Ba8 F2 O1 P4 (I4/mmm, no. 139) by r2SCAN+rVV10 → occupation n_5p per Ba atom 5.9, normalized first moment of the occupied Ba 5p projected density of states about the VBM -13.30 eV, occupation n_3p per P atom 4.9, normalized first moment of the occupied P 3p projected density of states about the VBM -0.81 eV, occupation n_2p per O atom 5.3, normalized first moment of the occupied O 2p projected density of states about the VBM -2.78 eV
Au1 Ba2 Cu1 Sb2 (P-6m2, no. 187) by r2SCAN+rVV10 → shear modulus μ 31.6 GPa, Young's modulus E 78.9 GPa, Poisson's ratio (μ) 0.25, mass density 7.23 g/cm3, bulk modulus (K) 50.1 GPa, A_U 0.20